Q: What does BEEF-vdW give for SrGa<sub>3</sub> [No. 166]?
A: The ΔH<sub>f</sub> is -0.35 eV atom⁻¹.

Q: What does PBEsol give for TiRuC [No. 31]?
A: The ΔH<sub>f</sub> is -0.47 eV atom⁻¹.

Task: estimate the r²SCAN+rVV10 result for Mg<sub>3</sub>SnTe<sub>4</sub> [No. 166] (remark: doubtful: it includes the strain energy of another functional's geometry).
Answer: ΔH<sub>f</sub> -0.79 eV atom⁻¹

Q: What does r2SCAN give for VPd<sub>6</sub>In [No. 123]?
A: The ΔH<sub>f</sub> is -0.40 eV atom⁻¹.

Q: What does HSE06 give for Nb<sub>6</sub>RhPt [No. 200]?
A: The ΔH<sub>f</sub> is -0.46 eV atom⁻¹.

Q: What does PET-MAD-S 1.6 (machine-learned potential) give for Ga<sub>4</sub>AlP<sub>3</sub>NSb [No. 8]?
A: The ΔH<sub>f</sub> is -0.38 eV atom⁻¹.

Q: What does BLYP give for Mg<sub>6</sub>LaZr [No. 123]?
A: The ΔH<sub>f</sub> is -0.01 eV atom⁻¹.

Task: estimate the mBEEF result for CrMn<sub>2</sub>Si [No. 225].
Answer: ΔH<sub>f</sub> -0.10 eV atom⁻¹

Task: estimate the MACE-MPA-0 (machine-learned potential) result for Ta<sub>4</sub>Ni<sub>5</sub>Ir<sub>3</sub> [No. 12].
Answer: ΔH<sub>f</sub> -0.36 eV atom⁻¹

Task: estimate the HSE06 result for LaRu<sub>2</sub>Sb<sub>2</sub> [No. 139].
Answer: ΔH<sub>f</sub> -0.72 eV atom⁻¹

Task: estimate the r²SCAN+D4 result for strontium zinc oxide [No. 166].
Answer: ΔH<sub>f</sub> -2.20 eV atom⁻¹

Task: estimate the PET-MAD-S 1.6 (machine-learned potential) result for HfOsP [No. 189].
Answer: ΔH<sub>f</sub> -0.96 eV atom⁻¹

Q: What does r2SCAN give for GdIr<sub>2</sub>Ga<sub>2</sub> [No. 139]?
A: The ΔH<sub>f</sub> is -0.78 eV atom⁻¹.

Q: What does HSE06 give for Sr<sub>2</sub>Mg<sub>4</sub>BiSb<sub>3</sub> [No. 38]?
A: The ΔH<sub>f</sub> is -0.74 eV atom⁻¹.

Task: estimate the r²SCAN+rVV10 result for InGa2P3 [C2221] (remark: doubtful: it includes the strain energy of another functional's geometry).
Answer: ΔH<sub>f</sub> -0.44 eV atom⁻¹

Task: estimate the LAK result for MgHg3S2Te2 [Amm2] (remark: doubtful: it includes the strain energy of another functional's geometry).
Answer: ΔH<sub>f</sub> -0.31 eV atom⁻¹

Q: What does r²SCAN+SOC give for ZnRhCuSi [No. 216]?
A: The ΔH<sub>f</sub> is -0.15 eV atom⁻¹.

Q: What does HSE06 give for Mg5S2Te3 [I-4m2]?
A: The ΔH<sub>f</sub> is -1.22 eV atom⁻¹.

Q: What does r²SCAN+SOC give for Y<sub>3</sub>Sc<sub>2</sub>GaN<sub>6</sub> [No. 123]?
A: The ΔH<sub>f</sub> is -1.59 eV atom⁻¹.

Task: estimate the PBEsol result for CdAl<sub>4</sub>P<sub>4</sub>Te [No. 160].
Answer: ΔH<sub>f</sub> -0.45 eV atom⁻¹

Q: What does LDA give for AlTiSiN [No. 186] (remark: doubtful: it includes the strain energy of another functional's geometry)?
A: The ΔH<sub>f</sub> is -0.70 eV atom⁻¹.

Q: What does r2SCAN give for ZrVP [No. 139]?
A: The ΔH<sub>f</sub> is -1.22 eV atom⁻¹.

Task: estimate the OFR2 result for Ca<sub>2</sub>Mg<sub>3</sub>Cu [No. 166].
Answer: ΔH<sub>f</sub> -0.05 eV atom⁻¹

Q: What does vdW-DF3-opt2 give for Cu2Rh3Al5 [P4/mmm] (remark: doubtful: it includes the strain energy of another functional's geometry)?
A: The ΔH<sub>f</sub> is -0.73 eV atom⁻¹.